Computed values

[PET-MAD-S 1.6 (machine-learned potential)] ordered BaZn2Al0.5Ga0.5In (space group Amm2): bulk modulus = 45 GPa